Simulation summary

* monteponite (CdO): PBE+SOC DOS within ~0.2 eV of EF 0.040 states/eV per atom
* tetragonal ScPS4 (space group #82): HSE03 computed smallest valence-to-conduction band gap at the same k-point 2.417 eV
* hexagonal W2MoSnS8 (space group #187): PBE (remark: doubtful: it includes the strain energy of another functional's geometry) ΔEf -0.55 eV per atom
* rhombohedral Ta2NbWC4 (space group #160): PBEsol length of lattice vector a 3.125 Å, lattice parameter c 30.61 Å, density 13.21 g cm⁻³, average nearest-neighbor distance 2.200 Å, minimum first-shell distance around C 2.179 Å, maximum first-shell C–neighbour separation r_max 2.235 Å